r2SCAN+SOC predicts that holes in K6MgO4 [P63mc] has a S at carrier concentration 1e+18 cm⁻³ and T = 600 K of 739 μV/K, a S at carrier concentration 1e+19 cm⁻³ and T = 600 K of 541 μV/K, a S at carrier concentration 1e+20 cm⁻³ and T = 600 K of 343 μV/K and a S at carrier concentration 1e+21 cm⁻³ and T = 600 K of 155 μV/K. r2SCAN+rVV10 gives CdGaSbTe [R3m] a cadmium phonon band centre of 100 1/cm, a gallium phonon band centre of 157 1/cm, an antimony phonon band centre of 123 1/cm and a tellurium phonon band centre of 112 1/cm.